Simulation summary

With RPBE-D3//r²SCAN+rVV10, we obtain for CF adsorbed on α-quartz SiO2(0001) with 9.7 geminal silanols per nm² (coverage 0.70 per nm², reacted: CHOF (with OH from the surface, on Si)) (remark: the same calculation in r2SCAN+rVV10 missed its lab check; other products may be lower) an adsorption energy with surface reaction, referenced to the gas-phase molecule (exothermic negative) of -1.62 eV.

With rev-vdW-DF2//r²SCAN+rVV10, we obtain for H2O2 adsorbed on Si(100)-(2×1), with one F on each dimer atom (coverage 0.85 per nm², reacted: split into 2 × OH (on Si), 1 O-O bond opened) (remark: not checked against measurements; other products may be lower) an adsorption energy with surface reaction, referenced to the gas-phase molecule (exothermic negative) of -5.58 eV.

Calculations on PH3 adsorbed on the bare (0001) facet of Ru (coverage 0.99 per nm², reacted: split into P (on Ru) and 3 × H (on Ru), 3 P-H bonds opened) with vdW-DF2 (remark: the same calculation in r2SCAN+rVV10 missed its lab check; other products may be lower) yield an adsorption energy with surface reaction, referenced to the gas-phase molecule (exothermic negative) of -2.56 eV.

With RPBE-D3//r²SCAN+rVV10, we obtain for W(CO)6 adsorbed on amorphous Si3N4 with 4.3 NH2 and 4.3 NH per nm² (coverage 0.86 per nm², reacted: 1 of its C on 1 N, 1 of its O on 1 Si, inserted into a surface bond, and in the surface 1 Si-N bond opened) (remark: not checked against measurements; one small patch, and a learned potential made the glass; the surface is metastable, as it has a lower form; other products may be lower) an adsorption energy with surface reaction, referenced to the gas-phase molecule (exothermic negative) of -0.90 eV.

Calculations on Zr(NMe2)4 adsorbed on amorphous HfO2 with 6.7 OH per nm² (coverage 0.84 per nm², reacted: ZrC8H25N4 (with H from the surface, on Hf and O)) with ωB97M-V//r²SCAN+rVV10 (remark: not checked against measurements; one small patch, and a learned potential made the glass; other products may be lower) yield an adsorption energy with surface reaction, referenced to the gas-phase molecule (exothermic negative) of -3.16 eV.

With rev-vdW-DF2, we obtain for AlHMe2 adsorbed on Ir(111), with a quarter layer of O in fcc hollows (2×2) (coverage 0.98 per nm², reacted: split into AlCH3 (on Ir and O), H (on Ir) and CH3 (on O), 1 Al-H and 1 Al-C bonds opened) (remark: not checked against measurements; counts from the monomer, though the vapour can be largely dimers) an adsorption energy with surface reaction, referenced to the gas-phase molecule (exothermic negative) of -4.12 eV.

Calculations on HF on amorphous Al2O3 (7.2 F per nm²) (coverage 0.90 per nm², reacted: split into F (on Al) and H (on O), 1 F-H bond opened) with HSE06-D3//r²SCAN+rVV10 (remark: not checked against measurements; one small patch, and a learned potential made the glass; the surface is metastable, as it has a lower form; other products may be lower) yield an adsorption energy with surface reaction, referenced to the gas-phase molecule (exothermic negative) of -1.74 eV.

With r²SCAN+rVV10, we obtain for BuNH2 adsorbed on hydroxylated anatase TiO2(001), with 4.7 terminal OH per nm² (coverage 0.78 per nm², reacted: C4H12N (with H from the surface, unbound)) (remark: not checked against measurements; the real surface's reconstruction is left out; other products may be lower) an adsorption energy with surface reaction, referenced to the gas-phase molecule (exothermic negative) of -1.42 eV.

With HSE06-D3//r²SCAN+rVV10, we obtain for SiH(NMe2)3 adsorbed on bare β-Ga2O3(010) (coverage 0.73 per nm², reacted: split into SiC4H12N2 (on Ga and O), H (on Ga) and C2H6N (on Ga), 1 Si-H and 1 Si-N bonds opened) (remark: not checked against measurements; the surface is metastable, as it has a lower form; other products may be lower) an adsorption energy with surface reaction, referenced to the gas-phase molecule (exothermic negative) of -3.85 eV.

Calculations on F2 on unpassivated TiN(100) (coverage 0.86 per nm², reacted: split into 2 × F (on Ti), 1 F-F bond opened) with vdW-DF2 (remark: the same calculation in r2SCAN+rVV10 missed its lab check) yield an adsorption energy with surface reaction, referenced to the gas-phase molecule (exothermic negative) of -9.00 eV.

Calculations on SiH2I2 adsorbed on hydroxylated wurtzite ZnO(10-10), with 3.0 terminal OH, 3.0 bridging OH and 3.0 H2O per nm² (coverage 0.75 per nm², reacted: split into SiOH3I (with OH from the surface, unbound) and I (on Zn), 1 I-Si bond opened) with rev-vdW-DF2//r²SCAN+rVV10 (remark: not checked against measurements; other products may be lower) yield an adsorption energy with surface reaction, referenced to the gas-phase molecule (exothermic negative) of -1.80 eV.

With rev-vdW-DF2//r²SCAN+rVV10, we obtain for AlMe3 adsorbed on bare α-MoO3(010) (coverage 0.77 per nm², reacted: its Al on 2 O, rearranged, and in the adsorbate 1 Al-C bond opened and 1 C-C bond formed) (remark: not checked against measurements; electrons probably enter the slab's conduction band, so it's sensitive to the cell and method; counts from the monomer, though the vapour can be largely dimers; other products may be lower) an adsorption energy with surface reaction, referenced to the gas-phase molecule (exothermic negative) of -3.29 eV.

With r²SCAN+rVV10, we obtain for SiCl4 on hydroxylated bixbyite Y2O3(111) with 3.1 bridging OH per nm² (coverage 0.52 per nm², reacted: split into SiCl3 (on O and Y) and Cl (on Y), 1 Si-Cl bond opened) (remark: not checked against measurements; other products may be lower) an adsorption energy with surface reaction, referenced to the gas-phase molecule (exothermic negative) of -4.20 eV.

With r²SCAN+rVV10, we obtain for Ti(OiPr)4 adsorbed on bare monoclinic ZrO2(-111) (coverage 0.56 per nm², reacted: split into TiC9H21O3 (on O and Zr) and C3H7O (on Zr), 1 Ti-O bond opened) (remark: not checked against measurements; other products may be lower) an adsorption energy with surface reaction, referenced to the gas-phase molecule (exothermic negative) of -3.78 eV.